Computed values

* tetragonal Pt2CoW (I4/mmm): DFT-r2SCAN colour CIELAB (L*) 80, colour CIELAB (a*) 1, colour CIELAB (b*) -2, colour CIELAB (C*) 2